DFT (r2SCAN) predicts that AlIn3S6 [R3] has a direction-averaged hole mass mh (harmonic mean) of 0.712 mₑ. PBEsol+D3 gives Mg2Li2RbCsO4 [Cm] (remark: doubtful) a direction-averaged hole mass mh (harmonic mean) of 2.664 mₑ. DFT (r2SCAN) predicts that Zn2Sn2Se3Te [Cm] has a direction-averaged hole mass mh (harmonic mean) of 0.682 mₑ. HISS predicts that WHfO5 [Amm2] (remark: doubtful) has a direction-averaged hole mass mh (harmonic mean) of 2.513 mₑ.